Calculated properties

BaAgCrSe3 (P21/m)
functional: r2SCAN
mean vibrational frequency: 128 1/cm
θ_D (from mean phonon frequency): 245 K
largest gap in the phonon spectrum: 7 1/cm
ZPE: 23.8 meV/atom
constant-volume specific heat capacity at 298 K: 0.270 kJ/(kg K)

MnPtTeO6 (P-31c)
functional: r2SCAN+U
energy above the convex hull: 0.0 meV/atom
density: 7.38 g/cm^3
DFT+SOC formation energy: -1.283 eV per atom